First-principles data

Calculations on the band of the O-H stretch of OH bonded to Si (one mode per cell) at the reacting site before the step O-SiMe3* + GaMe3 → O-GaMe2* + SiMe4 (earlier: SiMe3(NMe2) binds at O-H and loses NMe2 as HNMe2) on α-cristobalite SiO₂(101) surface with 4.9 single silanol groups per nm² (1.6 nm² cell) with rev-vdW-DF2 yield a d_avg of the bonds involved in the stretching mode of 0.974 Å.